First-principles data

Formula	Space group	Case	Functional	Remark	Result
ordered Hf$_{0.5}$Zr$_{0.5}$O$_2$	Pc	platinum incorporated on the hafnium sublattice (Pt$_{\mathrm{Hf}}$), spin-polarized, total moment 1 μB at charge state +1 and 0 μB at charge state 0	HISS	such values missed their lab check	full width at half maximum of the emission band at 0 K for electron capture at charge +1 0.51 eV
low quartz (SiO$_2$)	-	bismuth incorporated on the silicon sublattice (Bi$_{\mathrm{Si}}$), spin-polarized, total moment 0 μB at charge state +1 and 1 μB at charge state 0	r2SCAN	such values missed their lab check	full width at half maximum of the emission band at 0 K for electron capture at charge +1 0.52 eV
α-Al$_2$O$_3$	R$\bar{3}$c	ruthenium interstitial (Ru$_{\mathrm{i}}$), total spin moment of 1 μB in the +3 charge state and 0 μB in the +2 charge state, with a metastable structure in the +3 charge state	HISS	such values missed their lab check	full width at half maximum of the emission band at 0 K for electron capture at charge +3 0.77 eV; full width at half maximum of the emission band at 0 K for hole capture at charge +2 0.76 eV
HfSiO$_4$	I4$_1$/amd	hafnium vacancy (V$_{\mathrm{Hf}}$), spin-polarized, total moment 1 μB at charge state -1 and 0 μB at charge state -2	HSE06	one charge is never the lowest (negative U); such values missed their lab check	full width at half maximum of the emission band at 0 K for electron capture at charge -1 0.63 eV
monoclinic HfO2	P21/c	interstitial Ti, net spin 1 μB at charge +3 and 0 μB at charge +2	DD-r²SCAN	the spin is unsure; a lower electronic state was found; such values missed their lab check	full width at half maximum of the emission band at 0 K for electron capture at charge +3 0.49 eV
diamond cubic Si	-	iron interstitial (Fe$_{\mathrm{i}}$), spin-polarized, total moment 3 μB at charge state +1 and 2 μB at charge state 0	r2SCAN	this level is far from its measurements; such values missed their lab check	full width at half maximum of the emission band at 0 K for electron capture at charge +1 0.10 eV
4H-SiC	-	chlorine incorporated on the carbon sublattice adjacent to the carbon vacancy (Cl$_{\mathrm{C}}$–V$_{\mathrm{C}}$), hexagonal–hexagonal C site pair, spin magnetic moment per defect of 0 μB at charge +1 and 1 μB at charge 0	DD-r²SCAN	such values missed their lab check	full width at half maximum of the emission band at 0 K for hole capture at charge 0 0.49 eV
CuAu-type In$_{0.5}$Ga$_{0.5}$As	-	iridium incorporated on the gallium sublattice (Ir$_{\mathrm{Ga}}$), spin-polarized, total moment 0 μB at charge state +2 and 1 μB at charge state +1	DD-r²SCAN	such values missed their lab check	full width at half maximum of the emission band at 0 K for electron capture at charge +2 0.11 eV
diamond (C)	-	carbon vacancy (V$_{\mathrm{C}}$), spin-polarized, total moment 1 μB at charge state +1 and 0 μB at charge state 0	HSE06	the spin is unsure; may be a broken-symmetry spin state; such values missed their lab check	full width at half maximum of the emission band at 0 K for electron capture at charge +1 0.24 eV; full width at half maximum of the emission band at 0 K for hole capture at charge 0 0.24 eV
beta-Ga$_2$O$_3$	C2/m	carbon incorporated on the oxygen sublattice (C$_{\mathrm{O}}$), O site surrounded by 3 Ga atoms averaging 1.87 Å away, m$_{tot}$(q = +1) = 1 μB, m$_{tot}$(q = 0) = 0 μB	DD-r²SCAN	one charge is never the lowest (negative U); such values missed their lab check	full width at half maximum of the emission band at 0 K for electron capture at charge +1 0.66 eV
wurtzite GaN	P63mc	Si on N's site, net spin 1 μB at charge +4 and 0 μB at charge +3, in a metastable form at charge +4	DD-r²SCAN	it has rearranged away from the named sites; one charge is never the lowest (negative U); the same atoms are lower as another defect; an unsure charge correction; such values missed their lab check	full width at half maximum of the emission band at 0 K for electron capture at charge +4 0.39 eV
beta-Si3N4	P63/m	Au on Si's site, net spin 2 μB at charge +1 and 1 μB at charge 0	HSE06	the spin is unsure; such values missed their lab check	full width at half maximum of the emission band at 0 K for electron capture at charge +1 0.53 eV
wurtzite AlN	P63mc	Y on Al's site next to a vacancy of Al, net spin 2 μB at charge +1 and 3 μB at charge 0, in a metastable form at charge +1	r2SCAN	the same atoms are lower as another defect; may be a broken-symmetry spin state; the spin is unsure; such values missed their lab check	full width at half maximum of the emission band at 0 K for electron capture at charge +1 0.43 eV
monoclinic ZrO$_2$	-	sulfur incorporated on the oxygen sublattice (S$_{\mathrm{O}}$), O site surrounded by 3 Zr atoms averaging 2.09 Å away, m$_{tot}$(q = +1) = 1 μB, m$_{tot}$(q = 0) = 0 μB	HSE06	it has rearranged away from the named sites; one charge is never the lowest (negative U); such values missed their lab check	full width at half maximum of the emission band at 0 K for electron capture at charge +1 0.61 eV
zinc blende GaAs	-	ruthenium incorporated on the gallium sublattice (Ru$_{\mathrm{Ga}}$), spin-polarized, total moment 1 μB at charge state 0 and 2 μB at charge state -1	HISS	the spin is unsure; such values missed their lab check	full width at half maximum of the emission band at 0 K for electron capture at charge 0 0.13 eV; full width at half maximum of the emission band at 0 K for hole capture at charge -1 0.13 eV
diamond-cubic Ge	Fd$\bar{3}$m	manganese interstitial (Mn$_{\mathrm{i}}$), spin-polarized, total moment 5 μB at charge state +2 and 4 μB at charge state +1	HSE06	such values missed their lab check	full width at half maximum of the emission band at 0 K for electron capture at charge +2 0.08 eV; full width at half maximum of the emission band at 0 K for hole capture at charge +1 0.08 eV